Calculated properties

According to r²SCAN, a ZnPd2Ba6(11-20) slab in #162 (t_film = 3.9 Å) has a γ_surf of 0.45 J/m2. According to HSE12, the (110) surface of β-PtO2 in Pnnm (12.7 Å film) (remark: doubtful: it includes the strain energy of another functional's geometry) has a γ_surf of 1.92 J/m2. At the r²SCAN level, a Cd2OS(110) slab in #36 (t_film = 3.5 Å) shows a γ_surf of 0.42 J/m2. At the SevenNet-l3i5 (machine-learned potential) level, a Sc2CS(11-20) slab in #194 (t_film = 3.4 Å) shows a γ_surf of 1.23 J/m2. At the PBEsol+D3(BJ) level, the (100) surface of SrCaGe in P4/nmm (22.0 Å film) (remark: doubtful: it includes the strain energy of another functional's geometry) shows a γ_surf of 0.88 J/m2. At the r²SCAN level, a BiInS2(010) slab in #12 (t_film = 7.4 Å) shows a γ_surf of 0.31 J/m2. At the r2SCAN+rVV10 level, the (001) surface of WNiSi in Pnma (13.9 Å film) (remark: doubtful: it includes the strain energy of another functional's geometry) shows a γ_surf of 3.11 J/m2. According to HSE06, a Ga3ZnCa(100) slab in #107 (t_film = 4.1 Å) (remark: doubtful: it includes the strain energy of another functional's geometry) has a γ_surf of 0.85 J/m2. According to HSE06, the (110) surface of MgCdSSe in P4/mmm (8.2 Å film) has a γ_surf of 0.27 J/m2. According to SevenNet-l3i5 (machine-learned potential), a RuTl2Cl2Br4(110) slab in #12 (t_film = 11.3 Å) has a γ_surf of 0.03 J/m2. According to HSE06, the (001) surface of La3PSe2 in Immm (12.8 Å film) (remark: doubtful: it includes the strain energy of another functional's geometry) has a γ_surf of 0.74 J/m2. According to PET-OMat-S (machine-learned potential), an AlCo2(100) slab in #65 (t_film = 8.0 Å) has a γ_surf of 2.07 J/m2. According to LDA, an In3Au2PtY3(10-10) slab in #189 (t_film = 13.3 Å) (remark: doubtful: it includes the strain energy of another functional's geometry) has a γ_surf of 1.60 J/m2. According to PBEsol, an Y2MgF8(001) slab in #12 (t_film = 4.3 Å) has a γ_surf of 0.34 J/m2. At the PBEsol level, an Al3Co2Nb(110) slab in #123 (t_film = 8.0 Å) shows a γ_surf of 2.29 J/m2. According to LDA, a Mg2SeTe(11-20) slab in #160 (t_film = 10.9 Å) (remark: doubtful: it includes the strain energy of another functional's geometry) has a γ_surf of 0.45 J/m2. According to WC, a C40 TiSi2(0001) slab in #180 (t_film = 8.7 Å) (remark: doubtful: it includes the strain energy of another functional's geometry) has a γ_surf of 1.99 J/m2. At the LDA level, a NiMoB2(001) slab in #62 (t_film = 4.5 Å) (remark: doubtful: it includes the strain energy of another functional's geometry) shows a γ_surf of 2.71 J/m2. According to MS0, a BiLaO3(0001) slab in #148 (t_film = 9.9 Å) (remark: doubtful: it includes the strain energy of another functional's geometry) has a γ_surf of 0.97 J/m2. At the WC level, an In2YBa(110) slab in #123 (t_film = 13.8 Å) (remark: doubtful: it includes the strain energy of another functional's geometry) shows a γ_surf of 0.71 J/m2. According to vdW-DF-C09, a scheelite WSrO4(101) slab (t_film = 9.8 Å) (remark: doubtful: it includes the strain energy of another functional's geometry) has a γ_surf of 0.84 J/m2. According to r2SCAN+SOC, a CuLuSi(11-20) slab in #194 (t_film = 6.1 Å) (remark: doubtful: it includes the strain energy of another functional's geometry) has a γ_surf of 1.91 J/m2. At the PET-MAD-S 1.6 (machine-learned potential) level, an AgAuTa(110) slab in #129 (t_film = 8.1 Å) shows a γ_surf of 1.70 J/m2. According to r²SCAN, a ZrHfN2(11-20) slab in #187 (t_film = 6.3 Å) has a γ_surf of 2.56 J/m2.